Simulation summary

transition-state theory on r²SCAN+rVV10 predicts that the etch step *RuOF2 + *F → RuOF3(g) (the Ru is an adatom, and takes F from the terrace) on Ru(0001) whose terrace holds 1.0 F atoms per nm² (1.01 nm² surface cell) (remark: not checked against measurements; a structure isn't fully relaxed; the products lie above the transition state) has a lg(k/s⁻¹) for passage over the barrier at 25 °C of 2.1, a lg(k/s⁻¹) for passage over the barrier at 250 °C of 6.5 and a lg(k/s⁻¹) for passage over the barrier at 600 °C of 8.8.

transition-state theory on rev-vdW-DF2//r²SCAN+rVV10 gives the reaction GeH4(g) → GeH3* + H* (dissociative adsorption) at the two atoms of one dimer (bare Si and bare Si) on clean Si(001)-2×1 with +3.0% in-plane biaxial strain (2.51 nm² surface cell) (remark: r2SCAN+rVV10 missed its lab check on barriers) a log10 of the rate constant in s⁻¹ from the adsorbed state at 800 °C of 10.8 and a log10 of the rate constant in s⁻¹ from the adsorbed state at 1000 °C of 11.0.

transition-state theory on rev-vdW-DF2//r²SCAN+rVV10 gives the reaction O-HfI3* + H2O → O-HfI2(OH)* + HI (co-reactant's ligand exchange; following O-H* + HfI4 → O-HfI3* + HI; the grafted Hf is bonded to one O and one OH of the surface) on α-cristobalite SiO2(101) with single silanols (one OH per surface Si) at 4.9 per nm² (1.63 nm² surface cell) (remark: r2SCAN+rVV10 missed its lab check on barriers; the products lie above the transition state) a log10 of the rate constant in s⁻¹ from the adsorbed state at 400 °C of 7.4.

transition-state theory on rev-vdW-DF2//r²SCAN+rVV10 gives the reaction N-H* + HfCl4 → N-HfCl3* + HCl (first ligand exchange) on aminated monoclinic HfO2(001), with 3.8 bridging NH2 and 3.8 bridging OH per nm² (1.06 nm² surface cell) (remark: r2SCAN+rVV10 missed its lab check on barriers; other bonds change too; the products lie above the transition state) a log10 of the rate constant in s⁻¹ from the adsorbed state at 100 °C of -9.7, a log10 of the rate constant in s⁻¹ from the adsorbed state at 200 °C of -4.9, a log10 of the rate constant in s⁻¹ from the adsorbed state at 300 °C of -1.8 and a log10 of the rate constant in s⁻¹ from the adsorbed state at 400 °C of 0.4.

transition-state theory on HSE06-D3(BJ)//r²SCAN+rVV10 gives the reaction O-HfCl3* + H2O → O-HfCl2(OH)* + HCl (co-reactant's ligand exchange; following O-H* + HfCl4 → O-HfCl3* + HCl; the grafted Hf is bonded to one O and two OH of the surface) on hydroxylated α-Al2O3(0001), with 15.3 bridging OH per nm² (1.37 nm² cell) (remark: r2SCAN+rVV10 missed its lab check on barriers; the products lie above the transition state) a log10 of the rate constant in s⁻¹ from the adsorbed state at 300 °C of 7.5 and a log10 of the rate constant in s⁻¹ from the adsorbed state at 400 °C of 8.4.

transition-state theory on rev-vdW-DF2//r²SCAN+rVV10 predicts that the reaction CH3* + H* → CH4(g) (recombinative desorption) at the two atoms of the upper terrace's last dimer (Ge-CH3 and Ge-H) on rebonded SB-stepped Si(001)-2×1 surface (otherwise bare) (4.73 nm² surface cell) (remark: r2SCAN+rVV10 missed its lab check on barriers; a higher saddle may lie on the way; other bonds change too; the steps were kept buckled, though a level form with spins is lower in some methods; the surface rearranged as it relaxed) has a log10[k(400 °C)/s⁻¹] of -0.8, a log10[k(600 °C)/s⁻¹] of 2.6, a log10[k(800 °C)/s⁻¹] of 4.6 and a log10[k(1000 °C)/s⁻¹] of 6.1.

transition-state theory on rev-vdW-DF2//r²SCAN+rVV10 predicts that the etch step *Re + *F → ReF(g) (the Re is an adatom, and takes F from the terrace) on Re(0001) whose terrace holds 1.0 F atoms per nm² (1.05 nm² surface cell) (remark: not checked against measurements; a higher saddle may lie on the way; the products lie above the transition state) has a lg(k/s⁻¹) for passage over the barrier at 25 °C of 7.6, a lg(k/s⁻¹) for passage over the barrier at 250 °C of 9.8 and a lg(k/s⁻¹) for passage over the barrier at 600 °C of 11.0.

transition-state theory on ωB97M-V//r²SCAN+rVV10 predicts that the reaction H* + H* → H2(g) (recombinative desorption) at neighbouring atoms of two dimers in one row (Si-H and Si-H) on H-terminated Si(001)-(2×1) with one As atom in the nearest equivalent surface site not bonded to the reaction site (hydrogen-free arsenic atom, 2.36 nm² lateral cell) (remark: r2SCAN+rVV10 missed its lab check on barriers) has a log10[k(400 °C)/s⁻¹] of -7.0, a log10[k(600 °C)/s⁻¹] of -2.2, a log10[k(800 °C)/s⁻¹] of 0.9 and a log10[k(1000 °C)/s⁻¹] of 3.0.

transition-state theory on rev-vdW-DF2//r²SCAN+rVV10 gives the reaction BH3(g) → BH2* + H* (dissociative adsorption) at neighbouring atoms of two dimers in one row (bare Ge and bare Ge) on clean Ge(001)-2×1 (2.56 nm² cell) (remark: r2SCAN+rVV10 missed its lab check on barriers) a log10 of the rate constant in s⁻¹ from the adsorbed state at 300 °C of 7.9, a log10 of the rate constant in s⁻¹ from the adsorbed state at 400 °C of 8.7 and a log10 of the rate constant in s⁻¹ from the adsorbed state at 500 °C of 9.2.

transition-state theory on HSE06-D3(BJ)//r²SCAN+rVV10 gives the reaction N-H* + MoO2Cl2 → N-MoO2Cl* + HCl (first ligand exchange) on NH2- and H-covered AlN(10-10), each outermost Al bearing one NH2 and each outermost N one H (0.93 nm² surface cell) (remark: r2SCAN+rVV10 missed its lab check on barriers; a lower path may exist; the products lie above the transition state) a log10 of the rate constant in s⁻¹ from the adsorbed state at 100 °C of 5.9, a log10 of the rate constant in s⁻¹ from the adsorbed state at 200 °C of 7.4, a log10 of the rate constant in s⁻¹ from the adsorbed state at 300 °C of 8.4 and a log10 of the rate constant in s⁻¹ from the adsorbed state at 400 °C of 9.1.

transition-state theory on HSE06-D3(BJ)//r²SCAN+rVV10 predicts that the reaction N-H* + Si(nPr)Cl3 → N-Si(nPr)Cl2* + HCl (first ligand exchange) on (0001) surface of β-Si3N4 covered by 6.0 NH2 and 6.0 NH per nm² (1.50 nm² surface cell) (remark: r2SCAN+rVV10 missed its lab check on barriers) has a log10 of the rate constant in s⁻¹ from the adsorbed state at 300 °C of 7.3 and a log10 of the rate constant in s⁻¹ from the adsorbed state at 400 °C of 8.0.

transition-state theory on rev-vdW-DF2//r²SCAN+rVV10 gives the etch step *IrO2 + *O → IrO3(g) (the Ir is an adatom, and takes O from the terrace) on Ir(111) whose terrace holds 3.9 O atoms per nm² (1.02 nm² surface cell) (remark: not checked against measurements; a higher saddle may lie on the way; its electronic state is in doubt; the products lie above the transition state) a lg(k/s⁻¹) for passage over the barrier at 25 °C of -4.2, a lg(k/s⁻¹) for passage over the barrier at 250 °C of 3.2 and a lg(k/s⁻¹) for passage over the barrier at 600 °C of 7.1.

transition-state theory on r²SCAN+rVV10 gives the reaction Cl* + H* → HCl(g) (recombinative desorption) at neighbouring atoms of two dimers in one row (Si-Cl and Si-H) on otherwise clean Si(001)-2×1 in which the first atom's dimer partner is one Ga atom (2.36 nm² surface cell) (remark: this method missed its lab check on barriers; the products lie above the transition state) a log10[k(400 °C)/s⁻¹] of -6.5, a log10[k(600 °C)/s⁻¹] of -1.9, a log10[k(800 °C)/s⁻¹] of 1.0 and a log10[k(1000 °C)/s⁻¹] of 3.0.

transition-state theory on ωB97M-V//r²SCAN+rVV10 gives the reaction O-Ti(OiPr)3* + H2O → O-Ti(OH)(OiPr)2* + iPrOH (co-reactant's ligand exchange; following O-H* + Ti(OiPr)4 → O-Ti(OiPr)3* + iPrOH; the grafted Ti is bonded to one O and one OH of the surface) on amorphous InGaZnO4 surface with an OH density of 6.9 nm⁻² (1.16 nm² surface cell) (remark: r2SCAN+rVV10 missed its lab check on barriers; one patch of a glass that a learned potential made; the products lie above the transition state) a log10 of the rate constant in s⁻¹ from the adsorbed state at 400 °C of 5.7.

transition-state theory on rev-vdW-DF2//r²SCAN+rVV10 predicts that the reaction PH3(g) → PH2* + H* (dissociative adsorption; PH2 goes to the Si atom and H to the P atom) at the two atoms of one dimer (bare Si and bare P) on clean Si(001)-2x1 (2.36 nm² surface cell) (remark: r2SCAN+rVV10 missed its lab check on barriers; a lower path may exist; the adsorbed state is at another site) has a log10 of the rate constant in s⁻¹ from the adsorbed state at 400 °C of 5.9, a log10 of the rate constant in s⁻¹ from the adsorbed state at 600 °C of 7.5, a log10 of the rate constant in s⁻¹ from the adsorbed state at 800 °C of 8.5 and a log10 of the rate constant in s⁻¹ from the adsorbed state at 1000 °C of 9.1.

transition-state theory on HSE06-D3(BJ)//r²SCAN+rVV10 predicts that the reaction C2H5* → H* + C2H4(g) (β-hydride elimination; the group's β H atom goes to the C atom that bore the alkyl) at two neighbouring top atoms (C-C2H5 and C-H) on otherwise H-covered 4H-SiC(000-1) (0.98 nm² cell) (remark: not checked against measurements; a lower path may exist) has a log10[k(1100 °C)/s⁻¹] of 0.1, a log10[k(1350 °C)/s⁻¹] of 2.4 and a log10[k(1600 °C)/s⁻¹] of 4.1.

transition-state theory on r²SCAN+rVV10 gives the reaction PH3(g) → PH2* + H* (dissociative adsorption; PH2 goes to the Ga atom and H to the Ge atom) at the two atoms of one dimer (bare Ge and bare Ga) on clean Ge(001)-2×1 (2.56 nm² cell) (remark: this method missed its lab check on barriers; the adsorbed state is at another site) a log10 of the rate constant in s⁻¹ from the adsorbed state at 300 °C of 2.5, a log10 of the rate constant in s⁻¹ from the adsorbed state at 400 °C of 4.0 and a log10 of the rate constant in s⁻¹ from the adsorbed state at 500 °C of 5.1.

transition-state theory on RPBE//r²SCAN+rVV10 gives the reaction C2H5* → H* + C2H4(g) (β-hydride elimination; the group's β H atom goes to a surface Ga atom that is two bonds from its site) at two bonded surface atoms (Ga-C2H5 and N-H) on otherwise bare GaN(10-10) (1.32 nm² surface cell) (remark: not checked against measurements; the products lie above the transition state) a log10[k(700 °C)/s⁻¹] of 5.6, a log10[k(900 °C)/s⁻¹] of 6.9 and a log10[k(1100 °C)/s⁻¹] of 7.9.

transition-state theory on RPBE//r²SCAN+rVV10 predicts that the etch step *MoBr + *Br → MoBr2(g) (the Mo is an adatom, and takes Br from the terrace) on Mo(110) whose terrace holds 3.6 Br atoms per nm² (1.12 nm² surface cell) (remark: not checked against measurements; the products lie above the transition state) has a lg(k/s⁻¹) for passage over the barrier at 25 °C of 10.9, a lg(k/s⁻¹) for passage over the barrier at 250 °C of 11.6 and a lg(k/s⁻¹) for passage over the barrier at 600 °C of 12.0.